DFT results

| crystal | system | method | remark | Fermi level above the amorphous Al2O3 VBM at which charge states +2 and +1 have equal formation energy [eV] |
|---|---|---|---|---|
| V_O defect in the interface region of a-Al2O3 on a-SiO2 | layer: amorphous SiO2, distance from interface 1: 1.7 Å, bonded atoms: 2 Si | TASK | one site in one model; a metastable level in HSE06; not converged with the cell's size; the same calculation in HSE06 missed its lab check | 2.36 |